crystal, symmetry, system, theory, remark, formation energy [eV]
CsCrSe2, R-3m, "neutral Cs vacancy, 52-atom cell, from the pure elements", r2SCAN+rVV10, doubtful: it includes the strain energy of another functional's geometry, 2.22
ordered In0.25Ga0.25Al0.5Sb, "Amm2, No. 38", "neutral Ga antisite on the Al site (GaAl) (site 2 of 2), 32-atom cell, from the pure elements", LDA, doubtful: it includes the strain energy of another functional's geometry, 0.13
AlPdPt2, "Fmmm, No. 69", "neutral Pd antisite on the Pt site (PdPt) (12-fold site), 32-atom cell, from the pure elements", optB88-vdW, doubtful: it includes the strain energy of another functional's geometry, 0.11
zinc-blende BePo, -, "neutral native Po interstitial (Po_i), 32-atom cell, Po-rich", r²SCAN, -, 6.72
Ga6P3As2Sb, Pm, "neutral F interstitial, 24-atom cell, from the pure elements", BEEF-vdW, doubtful: it includes the strain energy of another functional's geometry, -1.71
AlTaTi6C4, "P-6m2, No. 187", "neutral C vacancy defect (VC) (site 2 of 2), 48-atom cell, from the pure elements", r²SCAN, -, 2.31
AuNb4SiC2, "P-6m2, No. 187", "neutral Si vacancy defect (VSi), 32-atom cell, from the pure elements", PBEsol, -, 1.80
Cr4WTa, "F-43m, No. 216", "neutral Cr vacancy defect (VCr), 24-atom cell, from the pure elements", PET-OMat-S (machine-learned potential), -, 2.21
SrGe2As2, -, "neutral As vacancy defect (VAs) in a sheet, 35-atom cell, from the pure elements", PBEsol, -, 2.28
Cu2Pd5Hf, "C2/m, No. 12", "neutral Pd antisite on the Cu site (PdCu), 32-atom cell, from the pure elements", r²SCAN, -, 0.34
ZnFrAs, "P6_3/mmc, No. 194", "neutral Li interstitial (Li_i), 24-atom cell, from the pure elements", PET-MAD-S 1.6 (machine-learned potential), -, 1.16
SnAl2Sr3Ge, "Imm2, No. 44", "neutral Al antisite on the Sn site (AlSn), 35-atom cell, from the pure elements", r²SCAN, -, 1.19